Computed values

The (010) surface of Zr3WN6 in Cmc21 (ending in 2 N over N, from the bulk band edges) was studied in r2SCAN, where its E_vac − E_VBM equals 6.2 eV.

The (11-20) surface plane of In3GaO6 in R-3 (outermost layer In, subsurface O, from the bulk band edges) was studied in HSE06, where its E_vac − E_VBM equals 6.9 eV.

Within r2SCAN, the (111) surface plane of TaRuSb in F-43m (outermost layer Sb, subsurface Ru, from the bulk band edges) is found to have an E_vac − E_VBM of 5.0 eV.

Within HSE06, the (010) surface plane of Ba4Mg(CN2)4F2 in P2_1/c (outermost layer a half-occupied layer of N, subsurface 2 Ba, from the bulk band edges) is found to have an E_vac − E_VBM of 5.3 eV.

The (001) surface plane of CaTi2F10 in C2 (outermost layer a half-occupied layer of F, subsurface F and TiF, from the bulk band edges) was studied in r2SCAN, where its E_vac − E_VBM equals 10.5 eV.

The (10-11) surface of K2SrNb6Cl18 in R-3 (ending in Cl over 2 Cl, from the bulk band edges) was studied in r2SCAN, where its E_vac − E_VBM equals 5.2 eV.

The (10-12) surface plane of chromium dinitride in P6_3/mmc (outermost layer CrN2, subsurface CrN2, from the bulk band edges) was studied in HSE06, where its E_vac − E_VBM equals 4.9 eV.

Within r2SCAN, the (110) surface of Cu2CdSiTe2S2 in C2 (ending in half a plane of Cd over Te, from the bulk band edges) is found to have an E_vac − E_VBM of 4.7 eV.

Within HSE06, the (011) surface plane of C9H10AgNO2 in P2_1 (outermost layer a half-occupied layer of H, subsurface H, from the bulk band edges) is found to have an E_vac − E_VBM of 5.8 eV.

Within HSE06, the (20-1) surface plane of Y2BiGaS6 in P2_1/m (outermost layer S, subsurface Bi, from the bulk band edges) is found to have an E_vac − E_VBM of 6.9 eV.

The (010) surface plane of K(H2SO4)(HSO4) in P2_1/c (outermost layer 2 O, subsurface a half-occupied layer of K and S, from the bulk band edges) was studied in HSE06, where its E_vac − E_VBM equals 8.4 eV.

Within HSE06, the (1-10) surface plane of Y3CuO6 in P-1 (outermost layer O, subsurface O and O, from the bulk band edges) is found to have an E_vac − E_VBM of 7.0 eV.

Within r2SCAN, the (100) surface plane of ZrNbO4 in C2/m (outermost layer O, subsurface Nb, O and O, from the bulk band edges) is found to have an E_vac − E_VBM of 4.2 eV.

Within HSE06, the (101) surface of Sr2MgN2 in Ibam (ending in Sr over N, from the bulk band edges) is found to have an E_vac − E_VBM of 2.6 eV.

Within r2SCAN, the (112) surface plane of CdZnS2 in P-4m2 (outermost layer S, subsurface CdZn, from the bulk band edges) is found to have an E_vac − E_VBM of 6.2 eV.

Within HSE06, the (11-1) surface plane of Zn3Mn3O8 in C2/m (outermost layer a half-occupied layer of Zn, subsurface 2 O, from the bulk band edges) is found to have an E_vac − E_VBM of 5.7 eV.